Computed values

| Formula | Symmetry | System | Functional | Shortest K–Te bond length, q = 0 [Å] | Magnitude of the K displacement from its lattice site for defect charge 0 [Å] | Shortest K–As bond length, q = -2 [Å] | Magnitude of the K displacement from its lattice site for defect charge -2 [Å] |
|---|---|---|---|---|---|---|---|
| α-As2Te3 | C2/m | K on As's site, on the 4i site with 3 Te neighbours at a mean 2.67 Å | r2SCAN+rVV10 | 3.26 | 0.62 | 3.16 | 0.93 |